{"formula": "Ba2Pt4ZnSb3", "sg": "P-4m2", "xc": "r²SCAN", "electron occupation of the 5p subshell per barium atom": 6.0, "centre of gravity of the occupied Ba 5p states with respect to the Fermi energy [eV]": -13.47, "electron occupation of the 5d subshell per platinum atom": 9.2, "centre of gravity of the occupied Pt 5d states with respect to the Fermi energy [eV]": -3.32, "electron occupation of the 3d subshell per zinc atom": 10, "centre of gravity of the occupied Zn 3d states with respect to the Fermi energy [eV]": -7.40}
{"formula": "ScZrZn2Ga2", "sg": "P-3m1", "xc": "r²SCAN", "electron occupation of the 4s subshell per gallium atom": 1.3, "centre of gravity of the occupied Ga 4s states with respect to the Fermi energy [eV]": -7.07, "electron occupation of the 4p subshell per gallium atom": 3.0, "centre of gravity of the occupied Ga 4p states with respect to the Fermi energy [eV]": -2.76}
{"formula": "Sr2RhZn3Ga4", "sg": "P-4m2", "xc": "r²SCAN", "electron occupation of the 4d subshell per rhodium atom": 8.5, "centre of gravity of the occupied Rh 4d states with respect to the Fermi energy [eV]": -2.29, "electron occupation of the 3d subshell per zinc atom": 9.9, "centre of gravity of the occupied Zn 3d states with respect to the Fermi energy [eV]": -7.58, "electron occupation of the 4s subshell per gallium atom": 1.5, "centre of gravity of the occupied Ga 4s states with respect to the Fermi energy [eV]": -6.37}
{"formula": "CaNiVO(PO4)2", "sg": "Pnma", "xc": "r2SCAN+U", "electron occupation of the 2p subshell per oxygen atom": 5.1, "O 2p-band center vs. VBM (occupied states) [eV]": -3.88}
{"formula": "TaNi2Pt", "sg": "Cmcm", "xc": "r²SCAN", "electron occupation of the 5d subshell per tantalum atom": 4.0, "centre of gravity of the occupied Ta 5d states with respect to the Fermi energy [eV]": -3.72, "electron occupation of the 3d subshell per nickel atom": 8.8, "centre of gravity of the occupied Ni 3d states with respect to the Fermi energy [eV]": -2.27, "electron occupation of the 5d subshell per platinum atom": 8.9, "centre of gravity of the occupied Pt 5d states with respect to the Fermi energy [eV]": -4.62}
{"formula": "Bi2W2O9", "sg": "Pbcn", "xc": "r²SCAN", "electron occupation of the 6s subshell per bismuth atom": 1.8, "Bi 6s-band center vs. VBM (occupied states) [eV]": -7.86, "electron occupation of the 6p subshell per bismuth atom": 1.3, "Bi 6p-band center vs. VBM (occupied states) [eV]": -3.27, "electron occupation of the 5d subshell per tungsten atom": 3.1, "W 5d-band center vs. VBM (occupied states) [eV]": -4.45}
{"formula": "Fe5Pt6Ga", "sg": "Immm", "xc": "r²SCAN", "electron occupation of the 3d subshell per iron atom": 6.5, "centre of gravity of the occupied Fe 3d states with respect to the Fermi energy [eV]": -3.49, "electron occupation of the 5d subshell per platinum atom": 9.0, "centre of gravity of the occupied Pt 5d states with respect to the Fermi energy [eV]": -3.95, "electron occupation of the 4s subshell per gallium atom": 1.3, "centre of gravity of the occupied Ga 4s states with respect to the Fermi energy [eV]": -7.70}
{"formula": "IrZn8Ga2", "sg": "C2/m", "xc": "r²SCAN", "electron occupation of the 5d subshell per iridium atom": 8.5, "centre of gravity of the occupied Ir 5d states with respect to the Fermi energy [eV]": -3.08, "electron occupation of the 3d subshell per zinc atom": 10, "centre of gravity of the occupied Zn 3d states with respect to the Fermi energy [eV]": -7.77, "electron occupation of the 4s subshell per gallium atom": 1.6, "centre of gravity of the occupied Ga 4s states with respect to the Fermi energy [eV]": -6.67}
{"formula": "ZrRhPdZn", "sg": "F-43m", "xc": "r²SCAN", "electron occupation of the 3d subshell per zinc atom": 10, "centre of gravity of the occupied Zn 3d states with respect to the Fermi energy [eV]": -7.33}
{"formula": "MgCu3", "sg": "P6_3/mmc", "xc": "r²SCAN", "electron occupation of the 3d subshell per copper atom": 9.8, "centre of gravity of the occupied Cu 3d states with respect to the Fermi energy [eV]": -3.14}
{"formula": "Er5Si4", "sg": "P2_1/c", "xc": "r²SCAN", "electron occupation of the 5d subshell per erbium atom": 2.1, "centre of gravity of the occupied Er 5d states with respect to the Fermi energy [eV]": -2.35, "electron occupation of the 3p subshell per silicon atom": 3.1, "centre of gravity of the occupied Si 3p states with respect to the Fermi energy [eV]": -2.43}
{"formula": "C12H19BiN2O4S", "sg": "Pc", "xc": "r2SCAN+rVV10", "electron occupation of the 6p subshell per bismuth atom": 1.8, "Bi 6p-band center vs. VBM (occupied states) [eV]": -2.24, "electron occupation of the 2p subshell per carbon atom": 2.9, "C 2p-band center vs. VBM (occupied states) [eV]": -4.40, "electron occupation of the 2p subshell per oxygen atom": 4.9, "O 2p-band center vs. VBM (occupied states) [eV]": -2.80}
{"formula": "Ba3SrSi8O8N8", "sg": "P1", "xc": "r²SCAN", "electron occupation of the 5p subshell per barium atom": 5.9, "Ba 5p-band center vs. VBM (occupied states) [eV]": -11.07, "electron occupation of the 3p subshell per silicon atom": 1.1, "Si 3p-band center vs. VBM (occupied states) [eV]": -4.52, "electron occupation of the 2p subshell per oxygen atom": 5.3, "O 2p-band center vs. VBM (occupied states) [eV]": -2.39}
{"formula": "Ni4S", "sg": "P-42_1c", "xc": "r²SCAN", "electron occupation of the 3d subshell per nickel atom": 8.9, "centre of gravity of the occupied Ni 3d states with respect to the Fermi energy [eV]": -1.92, "electron occupation of the 3p subshell per sulfur atom": 4.4, "centre of gravity of the occupied S 3p states with respect to the Fermi energy [eV]": -7.54}
{"formula": "TiRhPtSn", "sg": "I-4m2", "xc": "r²SCAN", "electron occupation of the 5s subshell per tin atom": 1.3, "centre of gravity of the occupied Sn 5s states with respect to the Fermi energy [eV]": -9.15, "electron occupation of the 5p subshell per tin atom": 2.9, "centre of gravity of the occupied Sn 5p states with respect to the Fermi energy [eV]": -4.59}
{"formula": "Sc3TiTa3N8", "sg": "R-3m", "xc": "r²SCAN", "electron occupation of the 3d subshell per scandium atom": 1.5, "centre of gravity of the occupied Sc 3d states with respect to the Fermi energy [eV]": -4.25, "electron occupation of the 3d subshell per titanium atom": 2.3, "centre of gravity of the occupied Ti 3d states with respect to the Fermi energy [eV]": -4.68, "electron occupation of the 5d subshell per tantalum atom": 3.0, "centre of gravity of the occupied Ta 5d states with respect to the Fermi energy [eV]": -4.85}